r2SCAN+SOC predicts that CaPd2GeSi in I4mm, #107 has a density of states within about 0.2 eV of the Fermi level of 0.496 states/eV per atom.
r2SCAN predicts that the (110) surface of Sc5ZrRh4 in P4/mmm, #123 (4.5 Å thick layer) has a density of states within about 0.2 eV of the Fermi level of 0.512 states/eV per atom.
vdW-DF-C09 predicts that the (010) surface of BaPtBi3 in Pmn21, #31 (19.6 Å thick layer) has a density of states within about 0.2 eV of the Fermi level of 0.447 states/eV per atom.
r2SCAN predicts that a (110) film of PtAg3Zn4 (about 8 Å thick) has a density of states within about 0.2 eV of the Fermi level of 0.330 states/eV per atom.
rev-vdW-DF2 gives Ir5ZnAl4 in P4/mmm, #123 a density of states within about 0.2 eV of the Fermi level of 0.133 states/eV per atom.
LDA predicts that the (100) surface of Sc2SnO2 in I4/mmm, #139 (3.6 Å thick layer) has a density of states within about 0.2 eV of the Fermi level of 0.809 states/eV per atom.
PBEsol predicts that the (110) surface of Ca2LaNi in P4mm, #99 (10.0 Å thick layer) has a density of states within about 0.2 eV of the Fermi level of 1.004 states/eV per atom.
HSE06 gives the (001) surface of Pt2AuZn6 in C2/m, #12 (15.7 Å thick layer) a density of states within about 0.2 eV of the Fermi level of 0.184 states/eV per atom.
r2SCAN predicts that the (110) surface of TiIrCoSi in F-43m (10.4 Å film) (remark: not the ground state) has a density of states within about 0.2 eV of the Fermi level of 0.314 states/eV per atom, a spin polarisation near the Fermi level of 32.23 % and a largest spin moment on one atom of 1.570 μB.
HSE06 predicts that the (110) surface of MnFe3PtNi3 in P4mm, #99 (3.7 Å thick layer) has a density of states within about 0.2 eV of the Fermi level of 0.304 states/eV per atom and a largest spin moment on one atom of 4.347 μB.
HSE06 predicts that the (010) surface of Sc3As2 in Pnma, #62 (5.8 Å thick layer) has a density of states within about 0.2 eV of the Fermi level of 0.662 states/eV per atom.
PBEsol gives V4AuC2S in P-6m2, #187 a density of states within about 0.2 eV of the Fermi level of 0.681 states/eV per atom, a shear modulus (Hill average) of 102.8 GPa, a Young's modulus (Hill average) of 266.3 GPa, an elastic constant C11 of 356.0 GPa, an elastic constant C12 of 116.7 GPa and an elastic constant C13 of 166.1 GPa.
HSE06 predicts that the (11-20) surface of Ba2Au2SnAs in P-6m2, #187 (9.2 Å thick layer) has a density of states within about 0.2 eV of the Fermi level of 0.545 states/eV per atom.
LDA predicts that WIr8 in I4/mmm, #139 has a density of states within about 0.2 eV of the Fermi level of 0.758 states/eV per atom.
HSE06 gives the (100) surface of La5Se4S in I4/mmm, #139 (4.2 Å thick layer) a density of states within about 0.2 eV of the Fermi level of 1.194 states/eV per atom.
HSE06 predicts that the (10-10) surface of Au5Al in P-62m, #189 (17.2 Å thick layer) has a density of states within about 0.2 eV of the Fermi level of 0.286 states/eV per atom.
r2SCAN+SOC predicts that the (110) surface of HfZrMoIr in F-43m, #216 (6.9 Å thick layer) has a density of states within about 0.2 eV of the Fermi level of 1.099 states/eV per atom.
WC predicts that the (10-10) surface of Ti2TaC2N in P-3m1, #164 (5.3 Å thick layer) has a density of states within about 0.2 eV of the Fermi level of 0.516 states/eV per atom.
r2SCAN+rVV10 gives the (10-10) surface of ZrNi2Sn in P63/mmc, #194 (11.0 Å thick layer) a density of states within about 0.2 eV of the Fermi level of 0.744 states/eV per atom.
OFR2 gives Mg2NbPd3 in P4/mmm, #123 a density of states within about 0.2 eV of the Fermi level of 0.409 states/eV per atom.
rev-vdW-DF2 gives Ca4YSe5 in I4/mmm, #139 a density of states within about 0.2 eV of the Fermi level of 0.162 states/eV per atom.
r2SCAN predicts that the (110) surface of Sc3BiTe2 in I4/mmm (11.7 Å film) has a density of states within about 0.2 eV of the Fermi level of 0.655 states/eV per atom.
r2SCAN predicts that the (110) surface of Mo4Rh5Zn in P4/mmm, #123 (3.9 Å thick layer) has a density of states within about 0.2 eV of the Fermi level of 0.954 states/eV per atom.
PBEsol predicts that the (100) surface of Cu2AlTeSe2 in Cmc21, #36 (17.7 Å thick layer) has a density of states within about 0.2 eV of the Fermi level of 0.569 states/eV per atom.
r2SCAN+SOC predicts that TaV5C4 in C2/m, #12 has a density of states within about 0.2 eV of the Fermi level of 0.547 states/eV per atom.
OFR2 gives Ca2MgNi2 in Immm a density of states within about 0.2 eV of the Fermi level of 0.491 states/eV per atom.
HSE06 predicts that NbNiSn in F-43m, #216 has a density of states within about 0.2 eV of the Fermi level of 0.728 states/eV per atom and a mean Fermi velocity of 3.601 10⁵ m/s.
WC gives a sheet of Hf2VS6 in R-3, #148 (2L) a density of states within about 0.2 eV of the Fermi level of 0.505 states/eV per atom, a spin polarisation near the Fermi level of 99.15 % and a largest spin moment on one atom of 1.168 μB.
r2SCAN gives the (101) surface of Y4Ag in I4/mmm, #139 (10.4 Å thick layer) a density of states within about 0.2 eV of the Fermi level of 1.398 states/eV per atom.
r2SCAN+rVV10 predicts that HfV3In2C2 in P3m1, #156 has a density of states within about 0.2 eV of the Fermi level of 0.635 states/eV per atom.
optB88-vdW gives the (110) surface of CaCuBi in F-43m (4.7 Å film) a density of states within about 0.2 eV of the Fermi level of 0.126 states/eV per atom.
HSE06 predicts that the (11-20) surface of Mg4PtSi2 in R-3m, #166 (6.6 Å thick layer) has a density of states within about 0.2 eV of the Fermi level of 0.320 states/eV per atom.